Computed values

PBE+D3(BJ) predicts that Sn4ZrS2Se8 in P-3m1, trigonal (under 6 GPa pressure) has a volume of 22 Å³/atom. PBE+U predicts that CuVOSe in Pmm2, orthorhombic has a net moment of 0.5 μB/atom. LDA predicts that iron monoboride in Cmcm, orthorhombic has a net moment of 0.5 μB/atom. When FeB (Pnma) is measured, the saturation moment per atom is 0.56 μB (extrapolated to 0 K). PBE gives hafnium silicate in Cmmm, orthorhombic (-0.75% [001] uniaxial strain) an energy relative to the unstrained cell of 0.630 meV/atom and a uniaxial stress, positive in tension of -2.756 GPa. rev-vdW-DF2 gives ZrSi5N8 in Pm, monoclinic a mean electron mass of 1.14 m_e. MACE-MPA-0 (machine-learned potential) predicts that MnCuZnAl in P4mm (at 8 GPa) has a volume of 12 Å³/atom. rev-vdW-DF2 gives GaBN2 in P-6m2, hexagonal (remark: without LO-TO splitting) a top optical phonon of 1033 cm-1. PBE gives HZO in I4_1/a, tetragonal (remark: doubtful: it includes the strain energy of another functional's geometry) an energy relative to the P21 structure of 48.94 meV/atom. Stillinger-Weber (force field) gives Zn6S2Se3Te in P3m1, trigonal an elastic constant C44 of 28.26 GPa, a Poisson's ratio (Hill average) of 0.322, a longitudinal speed of sound in a polycrystal of 5.103 km/s, a transverse speed of sound in a polycrystal of 2.614 km/s and an elastic Debye temperature of 306.6 K. LAK gives SnWO5 in I4mm, tetragonal a calculated smallest direct gap of 2.815 eV. r²SCAN predicts that aluminum tantalate in P-4m2, tetragonal has a calculated band gap of 3.4 eV. GLLB-SC predicts that high quartz (silica) ((10-10) plane strained biaxially by +1.5%) (remark: doubtful) has a hole mass (harmonic mean over directions) of 3.206 m_e. PBE+U gives nickel oxide in R-3m, rhombohedral (uniaxial ε_[11-20] = +3%, ε⊥ = 0) a largest spin moment on one atom of 1.719 μB. Experimentally, unstrained NiO (rhombohedral, R-3m) has an ordered moment of 2 μB (for Ni, neutron diffraction). PBE+D3(BJ) gives BeBrCl in Ima2, orthorhombic (+1% [001] uniaxial strain) a volume of 25 Å³/atom. AM05 gives TaWMo6 in Pm, monoclinic a density of states within about 0.2 eV of the Fermi level of 0.541 states/eV per atom. HSE06 gives InGa2As3 in I-4m2, tetragonal a calculated smallest direct gap of 0.902 eV. PBE gives PdNi3Ge4 in Pm a density of states within about 0.2 eV of the Fermi level of 0.344 states/eV per atom. PBEsol predicts that cubic rubidium manganese fluoride (remark: not the ground state) has an energy of formation of -2.5 eV/atom. PBEsol gives Mg3Zn2O5 in Immm, orthorhombic a lattice constant a of 3.002 Å, a lattice constant b of 4.234 Å, a lattice constant c of 14.96 Å, a density of 4.956 g/cm³ and a mean distance to the nearest neighbour of 2.103 Å. LDA predicts that YSc4N5 in C2/m, monoclinic ((001) plane strained biaxially by +1%) has a volume of 12 Å³/atom. LDA gives W8CoNiSi2 in P422, tetragonal a density of states within about 0.4 eV of the Fermi level of 0.562 states/eV per atom. PBE+U predicts that strontium cerate in P3m1, trigonal ((0001) plane strained biaxially by -4.5%) has a calculated band gap of 2.3 eV. LDA gives chromium(II) bromide in P4_2/mnm, tetragonal (remark: doubtful: it includes the strain energy of another functional's geometry) an energy of formation of -0.7 eV/atom. Experiment gives CrBr2 (monoclinic, C2/m) a formation enthalpy of -302.1 kJ/mol, or -1.044 eV/atom (298 K). PBEsol predicts that a nanosheet of indium monotelluride (biaxially strained in plane by +0.5%) has a mean electron mass of 0.14 m_e. PET-MAD-S 1.6 (machine-learned potential) gives Ga4PN3 in P-43m, cubic (remark: without LO-TO splitting) a top optical phonon of 567 cm-1. PBEsol predicts that Ru3PtRh2 in P3m1 (-3% biaxial strain in the (0001) plane) has a density of states at the Fermi level of 1.133 states/eV per atom. PBE predicts that InScN2 in C2/m, monoclinic has a volume of 12 Å³/atom. GFN1-xTB (tight binding) predicts that wurtzite aluminum arsenide in P6_3mc, hexagonal has a shear modulus (Hill average) of 27.42 GPa, a Young's modulus (Hill average) of 72.43 GPa, an elastic constant C11 of 106.1 GPa, an elastic constant C12 of 54.30 GPa, an elastic constant C13 of 37.62 GPa and an elastic constant C33 of 134.2 GPa. In experiments on AlAs (F-43m), the shear modulus is 44 GPa and the Young's modulus is 116 GPa. PBEsol predicts that YScInN3 in I4mm, tetragonal (remark: without LO-TO splitting) has a top optical phonon of 575 cm-1. PBE predicts that Mg3ZnSe4 in P3m1, trigonal has a hole mass (harmonic mean over directions) of 0.444 m_e. PBE gives TaNb2N3 in P-6m2 (+2.25% biaxial strain in the (0001) plane, other dimensions held) a density of states within about 0.2 eV of the Fermi level of 0.097 states/eV per atom. TPSS gives TiHfCO in R3m, rhombohedral a density of states within about 0.2 eV of the Fermi level of 0.344 states/eV per atom and a mean Fermi velocity of 5.483 10⁵ m/s.